DFT results

the learned potential PET-MAD (on structures that it relaxed and DFT didn't) run on Ba4PtO6 in R-3c, ion: Ag, by: interstitial finished: migration barrier for interstitial Ag, by a learned potential = 0.28 eV